Computed values

Q: What does HISS give for Sr2PtCd3Ga4 (space group No. 115)?
A: The calculated band gap is 0.00 eV.

Q: What does CAM-B3LYP give for Rb2NaNF6 (space group No. 225) (on the lattice of Cs2NaNF6)?
A: The calculated band gap is 7.12 eV.

Measurements on UPdSn (P63/mmc) find a band gap of 0 eV (CaIn2 type, a metal, no gap).
Task: estimate the LDA+SOC result for UPdSn (space group No. 194).
Answer: calculated band gap 0.00 eV

Q: What does HSE06 give for PtS2F2 (space group No. 12)?
A: The calculated band gap is 0.00 eV.

Q: What does HSEsol give for Pt6Mn5Al (space group No. 12) (remark: not the ground state)?
A: The calculated band gap is 0.00 eV.

Task: estimate the rev-vdW-DF2 result for P4Te3 (space group No. 166).
Answer: calculated band gap 0.00 eV

Task: estimate the HSE12 result for MgPb4S3Se2 (space group No. 160).
Answer: calculated band gap 1.31 eV

Q: What does PBEsol+D3 give for Mg2ZnSn3O6 (space group Cm)?
A: The calculated band gap is 1.49 eV.